Calculated properties

Crystal & Space group & System & Functional & Remark & Result \\
\hline
film of Sb(0001) on lithium niobate-type LiTaO$_{3}$(11−20) & - & - & r2SCAN+rVV10 & this method failed a lab check: a work of adhesion's change between two substrates & work of separation (WoS) 0.22 J/m^2; work of adhesion (capped at twice the metal surface energy) 0.22 J/m^2 \\
film of CuAu(101) on caesium chloride-type RuSi(110) & - & - & r2SCAN+rVV10 & - & wetting angle 40 degrees \\
amorphous Co67P14Si10Zr9 & - & - & r²SCAN & a learned potential made the glass; the density missed its lab check & mean coordination by solid-angle shells 11.915; mean bond length by solid-angle shells 2.548 Å \\
monoclinic GaAl$_{2}$(PO$_{4}$)$_{3}$ & C2 & conduction-band electrons & r2SCAN + SOC & - & Seebeck coefficient at 900 K and a carrier concentration of 1e+21 cm⁻³ -44 uV/K \\
trigonal Sr$_{3}$Te$_{2}$S & P-3m1 & - & HSE06 + SOC & - & intrinsic a-axis thermopower at 900 K -284 uV/K; undoped c-axis Seebeck coefficient at 900 K -1040 uV/K \\
trigonal CsAgPdCl$_{6}$ & P312 & - & r2SCAN+rVV10 shifted to the HSE06 gap & - & α at 589 nm (direct transitions only) 2.1 per μm \\
monoclinic Y$_{3}$Au$_{2}$Ge$_{4}$ & C2/m & - & r²SCAN & - & V$_{zz}$ at the Au nucleus 20.8 ×10²¹ V/m²; Au quadrupolar asymmetry parameter η$_{Q}$ 0.11; magnitude of e²qQ/h at the Au site 275 MHz; highest Au NQR frequency 138 MHz \\
rhombohedral lanthanum aluminium oxide & R-3c & nearest-neighbor Ca$_{La}$–Mg$_{Al}$ pair & PBE0 & a level of Ca_La–Mg_Al may be missing & (−2/0) level relative to the valence band maximum 1.06 eV \\